Simulation summary

According to r²SCAN, NpAlCaO6 in P-31c, no. 163 has a hole mass (in the ab plane) of 4.1 m_e and a hole mass (along c) of 3.1 m_e.